Calculated properties

## Br4K2Pt in P4/mmm
HSE06 hybrid DFT results
computed widest gap near the Fermi level: 2.901 eV
computed gap between filled and empty levels: 2.901 eV

## LiPSr in P63/mmc
SOGGA results
computed widest gap near the Fermi level: 1.129 eV
computed gap between filled and empty levels: 1.129 eV

## BGaPSb in P3m1
r2SCAN-L results
computed widest gap near the Fermi level: 0.827 eV
computed gap between filled and empty levels: 0.827 eV

## In6SSe3Te2 in P3m1, Sn-for-In substitution (site 6 of 6), substituted fraction x = 1/18
PBE0 results
remark: doubtful: the k-mesh, or the interpolation on it, may be too coarse
computed widest gap near the Fermi level: 0.967 eV
net spin moment of the cell: 1 μB
largest spin moment on one atom: 0.153 μB

## wurtz-stannite Cu2HgS4Si, As-for-Hg substitution, substituted fraction x = 1/4
DFT-LDA results
remark: doubtful
computed widest gap near the Fermi level: 0.204 eV

## Li2H4O2BrI in Pmm2, neutral I-on-Br antisite, 40-atom cell
HSE06 hybrid DFT results
computed widest gap near the Fermi level: 4.874 eV
computed gap between filled and empty levels: 4.874 eV

## CdHgSeTe in P2
HSE06 hybrid DFT results
computed widest gap near the Fermi level: 0.740 eV
computed gap between filled and empty levels: 0.740 eV

## Mg2NbO6Sc in R3
HSE12s results
computed widest gap near the Fermi level: 5.703 eV
computed gap between filled and empty levels: 5.703 eV

## InGa2P2As in P3m1, Se substituting for As (site 2 of 2), 1 in 6
HSE06 hybrid DFT results
computed widest gap near the Fermi level: 1.110 eV
computed gap between filled and empty levels: 0.000 eV

## ScCr2AlS6 in R3, Cd substituting for Al, 1 in 4
r2SCAN meta-GGA results
remark: doubtful
computed widest gap near the Fermi level: 0.858 eV

## Ga2S2Te in I41md
DFT-LDA results
computed widest gap near the Fermi level: 1.979 eV
computed gap between filled and empty levels: 1.979 eV

## AuB24Si7 in P1, widely separated impurity pair
vdW-DF3-opt2 results
computed widest gap near the Fermi level: 0.274 eV
computed gap between filled and empty levels: 0.000 eV